Q: What does r2SCAN+rVV10 give for Cl_Se–V_Se complex with both defects in the same Se plane of free-standing monolayer 2H-MoSe<sub>2</sub>?
A: The most stable charge with Fermi level in mid gap is 0.00 e.

Task: estimate the harmonic transition-state theory on optB88-vdW//rev-vdW-DF2 result for the reaction AlH3(N(CH3)3)* → AlH2(N(CH3)3)* + H* on Al-terminated Al3Ti(110) precovered with 10.0 Cl per nm² (cell cross-section 1.4 nm^2) (remark: the same calculation in rev-vdW-DF2 missed its lab check on clean surfaces' barriers; the surface itself rearranges; an adsorbed state may be short-lived; it may split as it lands; the layer has a lower arrangement that the search missed; the layer rearranges into a higher form than its reference, and a lower one may exist; may include a further rebuilding of the surface; no saddle, and the path may rise further; may be too fast, as any rise to the separated fragments isn't counted).
Answer: log10 of the forward rate constant in s⁻¹ (200 °C) 5.2, log10 of the forward rate constant in s⁻¹ (300 °C) 6.6 and log10 of the forward rate constant in s⁻¹ (400 °C) 7.6

Q: What does RPBE//rev-vdW-DF2 give for the reaction Ir(C2H4)* → Ir* + C2H4* on Al/Ir-terminated IrAl(110) precovered with 5.9 AlCl per nm² (1.02 nm² cell) (remark: an adsorbed state may be short-lived; the layer rearranges into a higher form than its reference, and a lower one may exist; only an estimate, as no saddle converged)?
A: The reverse activation barrier from the separately adsorbed products is 1.58 eV.

Q: What does optB88-vdW//rev-vdW-DF2 give for CH<sub>3</sub>CH(CH<sub>3</sub>)NCCH<sub>3</sub>* → CH<sub>3</sub>C(CH<sub>3</sub>)NCCH<sub>3</sub>* + H* on the Al-terminated Ni<sub>2</sub>Al<sub>3</sub>(10-11) surface (remark: the same calculation in rev-vdW-DF2 missed its lab check)?
A: The activation barrier from the adsorbed reactant is 1.19 eV.

Q: What does r2SCAN on HSE06 geometries give for an As-for-O substitution (AsO) in bixbyite In<sub>2</sub>O<sub>3</sub> (charge +2, spin 1/2, about C1 symmetry, nucleus: In with 4 O at 2.06 to 2.17 Å and 1 As at 2.43 Å, 2.43 Å from the atom with the most spin) (remark: this charge is never the stable one)?
A: The quadrupole coupling eQVzz/h of ¹¹⁵In is -175 MHz and the net spin on the atom (in its Voronoi cell) is 0.005 electrons.

Q: What does DFT (r2SCAN) give for an O dangling bond (backed by one Si) near the interface of SiO2 on Si0.5Ge0.5(001) strained to Si (5.3 Å into the amorphous SiO2 from interface 1, total charge 0, reaction: O-H → bare O + H on a nearby anion) (remark: one path at one site in one model; only H's modes are counted; not checked against measurements)?
A: The zero-point correction to the forward barrier (with hydrogen) is -0.088 eV, the zero-point correction to the forward barrier (with deuterium) is -0.062 eV, the zero-point correction to the reverse barrier (with hydrogen) is -0.092 eV, the zero-point correction to the reverse barrier (with deuterium) is -0.065 eV, the zero-point correction to the reaction energy (with hydrogen) is 0.004 eV and the zero-point correction to the reaction energy (with deuterium) is 0.003 eV.

Task: estimate the ωB97M-V/SMD//B3LYP-D4 with 12 explicit outer waters result for the aqueous equilibrium [Hf(OH)4(H2O)2] + C6H9N3O2 ⇌ [Hf(C6H8N3O2)(OH)3(H2O)] + 2 H2O (ligand, in any protonation state: L-histidinate) (remark: not checked against measurements, and ωB97M-V/SMD's mean absolute error on binding constants is 2.5 log units).
Answer: log10 of the equilibrium constant at 25 °C 3.2 and standard Gibbs energy of reaction at 25 °C -18.1 kJ/mol

Q: What does optB88-vdW//rev-vdW-DF2 give for Al(N(CH3)2)3 adsorbed on Al-terminated RuAl(100) precovered with 1.9 tmm per nm² (1.61 nm² cell, tmm: trimethylenemethane) (remark: the same calculation in rev-vdW-DF2 missed its lab check on clean surfaces)?
A: The adsorption energy (negative if bound) is -2.45 eV and the change in adsorption energy from the clean surface (positive if weaker) is 0.60 eV.

Q: What does HSE06 on r2SCAN geometries give for α-Ga<sub>2</sub>O<sub>3</sub> (R-3c) with Ge/(Ge+Ga) = 3.12% (1.3×10²¹ cm⁻³) (periodically repeated neutral dopants, lattice constants fixed at the undoped r2SCAN values, no SOC) (remark: not checked against measurements)?
A: The Fermi level above the conduction band edge is 1.321 eV.

Task: estimate the r2SCAN+rVV10//rev-vdW-DF2 result for the reaction Mo(C6H6)2(NH3)* → Mo(C6H6)(NH3)* + C6H6* on Mo/N-terminated β-Mo2N(001) (remark: the same calculation in rev-vdW-DF2 missed its lab check; an adsorbate's ring lies on the surface, and has nearly left its metal).
Answer: activation barrier from the adsorbed reactant 0.70 eV

Q: What does rev-vdW-DF2 give for adsorbed Zn(C<sub>2</sub>H<sub>5</sub>)<sub>2</sub> on Rh(111) bearing 1.3 preadsorbed 1,1,1,5,5,5-hexafluoroacetylacetonate (hfac) groups per nm² (1.57 nm² cell, hfac: hexafluoroacetylacetonate) (remark: this method missed its lab check on clean surfaces; an adsorbed state may be short-lived; it may split as it lands)?
A: The adsorption energy (negative if bound) is -1.14 eV.

Q: What does r2SCAN+rVV10 give for an orthorhombic (Pca2_1) Hf<sub>0.5</sub>Zr<sub>0.5</sub>O<sub>2</sub>(111) ferroelectric capacitor with Ru(0001) electrodes at zero bias (6 cation planes thick, ordered alloy, hcp Ru strained to fit the film, abrupt single-domain model, polarization counted from cubic fluorite, with Al in place of the metal of the electrode's first plane at its top interface, polarized away from the top interface, at the interface that the polarization points away from) (remark: not checked against measurements)?
A: The areal density of contacts from the film's O to the electrode's Al is 8.8 per nm², the shortest length of contacts from the film's O to the electrode's Al is 1.76 Å, the mean length of contacts from the film's O to the electrode's Al is 1.86 Å, the areal density of contacts from the film's Hf to the electrode's Al is 11.0 per nm², the shortest length of contacts from the film's Hf to the electrode's Al is 2.97 Å and the mean length of contacts from the film's Hf to the electrode's Al is 3.28 Å.